First-principles data

Calculations on tetragonal Al₄NiRh₃ (P4/mmm) with MACE-MPA-0 (machine-learned potential) yield a volume per atom of 13.2 Å³ per atom.
Calculations on Ru at the Fe position (Ru_Fe) in hexagonal Ga₃FeNb₂ (P6₃/mmc) (1 in 6) with PBEsol yield an a-axis lattice constant of 5.038 Å, a lattice parameter c of 7.887 Å, an avg. dopant–NN distance (6 neighbors) of 2.509 Å and a ΔV_atom/V_atom of 0.916 %.
With HSE06, we obtain for Ag at the Cd position (Ag_Cd) (site 5 of 5) in monoclinic HgCd₅Se₅Te (Cm) (1 in 15) a computed largest E_g near the Fermi energy of 0.987 eV and a computed E_LUMO − E_HOMO of 0.000 eV.
Calculations on a neutral Pt antisite on the In site (Pt_In) in cubic InPtZr (F4̄3m) (24-atom cell, from the pure elements) with PET-MAD-S 1.6 (machine-learned potential) yield an energy of formation of 0.74 eV.
With PBEsol, we obtain for Bi at the Ge position (Bi_Ge) (site 3 of 3) in triclinic LiGeSe₂ (P1̄) (1 in 6) an a-axis lattice constant of 6.675 Å, a b lattice parameter of 8.984 Å, a lattice parameter c of 10.72 Å, an avg. dopant–NN distance (4 neighbors) of 2.742 Å and a ΔV_atom/V_atom of 5.894 %.
Calculations on a neutral Se vacancy (V_Se) (site 1 of 3) in rhombohedral Zn₂Cd₅S₄Se₃ (R3m) (42-atom cell, from the pure elements) with HSE06 (remark: doubtful: it includes the strain energy of another functional's geometry) yield an energy of formation of 2.60 eV.
With PBEsol, we obtain for an ultrathin sheet of Sb₆SeTe₈ an E_vac − E_CBM of 4.37 eV.
With PBEsol+DMFT, we obtain for the (0001) facet of trigonal CuNi₃Co₂ (P3̄m1) (12.1 Å film) a long-time d-shell moment in the paramagnet (maximum over sites) of 1.139 μB, a largest unscreened (instantaneous) d-shell local moment of 1.690 μB and a quasi-particle mass in units of the bare band mass of 2.825.